SrMoO4 [P21/c], V substituting for Mo, 1 in 4 by PBEsol -> ΔE_sub 1.06 eV
tetragonal SnCa₃Se₄ [P4/mmm, tetragonal], (110) surface plane, 8.8 Å thick by PBEsol -> specific surface energy 0.41 J m⁻²
monoclinic Mo₃VGe₅Si₃ [Pm, monoclinic], neutral vanadium antisite on the Mo site (site 1 of 3), 24-atom cell, μi = μi(pure element) by PBEsol -> formation enthalpy 0.27 eV
rhombohedral RhKTe₂ [R3m, rhombohedral], (11-20) surface plane, 6.1 Å thick by r²SCAN -> calculated smallest direct gap 0.229 eV
trigonal WTiP₂ [P-3m1, trigonal] by GAM (remark: doubtful: it relaxed to a cell whose proportions differ from the given one's by over 8%) -> density of states within about 0.4 eV of the Fermi energy 0.339 states/eV per atom
rutile RuO₂, N atom occupying an O lattice site, 12.5% N-doped by optB88-vdW -> density of states within about 0.4 eV of the Fermi energy 0.703 states/eV per atom
cubic Nb₂Ca₂O₇ [Fd-3m, cubic], Sc atom occupying a Nb lattice site, 1-in-8 replacement by r²SCAN -> calculated maximum gap around the Fermi energy 3.205 eV, calculated HOMO-LUMO gap 0.000 eV; vs expt.: undoped Nb2Ca2O7 (phase not stated): band gap 4.3 eV (powder)
rhombohedral Ir₃Hf₂Y₂ [R-3m, rhombohedral], (10-11) surface plane, 3.9 Å thick by PBEsol -> specific surface energy 1.86 J m⁻²
RhSn4 [P4/nbm], (101) surface, 8.5 Å film by LDA -> work function φ 4.53 eV
tetragonal Pb₂ZrHfMg₄ [P4/mmm, tetragonal] by HSE06 -> density of states within about 0.4 eV of the Fermi energy 0.388 states/eV per atom, energy relative to the composition-weighted average of Mg₂HfPb and Mg₂ZrPb in their P4/mmm forms -0.560 meV/atom
9R-BaSiO₃, Ni atom occupying a Si lattice site (site 1 of 2), 16.7% Ni-doped by HSE06 -> length of lattice vector a 5.527 Å, unit-cell parameter c 20.12 Å, average of the 6 shortest interatomic distances from the doping site 1.853 Å, ΔV/V (per-atom volumes) 0.607 %
monoclinic Sn₃Si₄ [C2/m, monoclinic], neutral native Sn interstitial, supercell size: 42 atoms, chemical potential limit: Si-rich by vdW-DF-cx (remark: doubtful: it includes the strain energy of another functional's geometry) -> formation enthalpy 1.96 eV
orthorhombic AuPd₄W [Pmmm, orthorhombic], Ni atom occupying a Pd lattice site (next to 4 Au, 7 Pd and 1 W), 1-in-24 replacement by r2SCAN+rVV10 -> ΔE_sub 0.54 eV
hexagonal CdCaPH [P6₃mc, hexagonal], (11-20) surface plane, 10.5 Å thick by BEEF-vdW -> calculated bandgap 1.49 eV
vacancy-ordered double perovskite Cs2TeCl6 [Fm-3m], (111) surface, 12.0 Å film by PBE0@PBE -> electron affinity (EA) 2.68 eV
rhombohedral AlPt₂Y [R-3m, rhombohedral], neutral missing Pt atom, 32-atom supercell by TASK -> density of states within about 0.4 eV of the Fermi energy 0.429 states/eV per atom
hexagonal Sn₂Al₃RuSc₃ [P-62m, hexagonal], (10-10) surface plane, 6.0 Å thick by r²SCAN -> specific surface energy 1.21 J m⁻²
rhombohedral SnY₄Mg₃ [R-3m, rhombohedral], Ag atom occupying a Mg lattice site (next to 3 Mg, 3 Sn and 8 Y), 1-in-12 replacement by r²SCAN -> length of lattice vector a 5.321 Å, unit-cell parameter c 26.16 Å, average of the 14 shortest interatomic distances from the doping site 3.473 Å, ΔV/V (per-atom volumes) -0.544 %
monoclinic CuLaCaTe₃ [P2₁/m, monoclinic] by PBEsol -> V/N 30.4 Å3/atom
Pb2Ti4O9Cl2 [C2/m] by PBEsol (remark: doubtful) -> electron effective mass 2.84 m₀
monoclinic InBi₃Te₆ [Cm, monoclinic] by rVV10 -> calculated HOMO-LUMO gap 0.152 eV
monoclinic B₄PAsBiSb [Pm, monoclinic] by HSE06 -> energy relative to the composition-weighted average of B₄PAsSb₂ and B₄PAsBi₂ in their R3m forms 2.384 meV/atom
orthorhombic MoWTi₂Se₈ [Imm2, orthorhombic], As atom occupying a Se lattice site (site 3 of 4), 1-in-16 replacement by optB88-vdW (remark: doubtful: it includes the strain energy of another functional's geometry) -> ΔE_sub 1.77 eV
monoclinic Bi₃AsSe₃ [P2₁/m, monoclinic], (010) surface plane, 4.2 Å thick by HSE06 -> specific surface energy 0.19 J m⁻²